Simulation summary

We ran r2SCAN ΔSCF on r2SCAN+rVV10 geometries on a Sn atom (in C8H21N2Sn; bonded to 2 N and C, and to 2 O of the surface) of the adsorbed product of the step O-H* + Sn(tBu)(NMe2)3 → O-Sn(tBu)(NMe2)2* + HNMe2 on (0001)-oriented wurtzite-phase ZnO, surface-hydroxylated to 5.6 bridging OH groups/nm² (surface coverage 0.92 nm⁻²) (remark: its lab check passed, but had no case like this; the slab has an unscreened polarization field; the slab's own field lowers the top's lines by roughly 0.2 eV against the substrate's; its calibration, in a metal, may not carry over; the product may have lower forms) and found that its E<sub>B</sub>(Sn 3d5/2) (adsorbate-free surface E<sub>vac</sub> = 0, calibrated to one experimental line) is 489.22 eV.